First-principles data

hybrid DFT (HSE06) run on RbAc2IrO8 (P2/m, No. 10) finished: calculated smallest valence-to-conduction band separation at the same k-point = 0.46 eV